Computed values

When a ligand-exchange intermediate for SnCl2(g) + AlH3(g) → SnHCl(g) + AlH2Cl(g) (singlet, with both the old and the new bonds) is calculated with ωB97X-D3(BJ), the entropy at 298 K and 1 bar relative to the separated reactants is -141.5 J/(mol K), the Sn-Al distance (additional bond between the two reactants) is 3.10 Å, the Sn-Al Mayer bond order (additional bond between the two reactants) is 0.19 and the total Hirshfeld charge on the first reactant's atoms is 0.08 e.